We ran r2SCAN-D4//PBE0-D3(BJ) on the gas-phase reaction TiCl3(SMe) → TiCl3 + SMe (remark: not checked against measurements) and found that its bond dissociation enthalpy at 298 K is 280.9 kJ/mol.

We ran r2SCAN+rVV10 on a Cl atom (in Cl3HOTa; bonded to Ta; accepting an H bond from O; one of 2 alike) of the adsorbed product of the step O-TaCl4* + H2O → O-TaCl3(OH)* + HCl (earlier: TaCl5 binds at O-H and loses Cl as HCl) on amorphous InGaZnO₄ surface at a coverage of 6.9 OH per nm² (coverage 0.86 per nm²) (remark: one small patch, and a learned potential made the glass; the surface is metastable, as it has a lower form; the product may have lower forms) and found that its bond length Cl-Ta is 2.47 Å, its hydrogen-bond length from H to its acceptor (accepted from O) is 2.17 Å and its height above the adsorbate-free surface's top heavy atom is 1.1 Å.